Calculated properties

Compound, System, Theory, Remark, "avg. ICOHP (N–Ga back bonds, intact), before modification, surface N binding 1 added H [eV]", "Bond-averaged ICOHP for intact back bonds from surface N with 1 added H to neighboring Ga, after modification [eV]"
"GaN(10-10) terminated with one F per top Ga and one H per top N, after adsorption of 6.1 HF per nm²", surface area of 0.99 nm² per cell, r2SCAN+rVV10, "a rebuilt layer, which a real surface needn't reach; from a provisional projection", -5.72, -5.52